DFT results

EV93 gives In6P4SbAs [Cm, #8] ((010) in-plane biaxial strain of -3%) a computed band-gap energy of 0.59 eV.
DFT (PBEsol) gives titanium molybdenum silicide (Ti2MoSi) [Ama2, #40] a formation enthalpy of -0.53 eV atom⁻¹.
r2SCAN meta-GGA predicts that gallium antimonide (GaSb) ((110)-plane biaxial strain: +3%, cell clamped out of plane) has a strain energy E_s of 19.75 meV atom⁻¹ and a mean in-plane stress σ_∥ (positive = tensile) of 3.387 GPa.
r2SCAN+rVV10 gives Sn4Si3Ge3 [Cm, #8] (remark: doubtful: the gap is so narrow that the bands may be inverted) an average electron effective mass of 0.14 mₑ.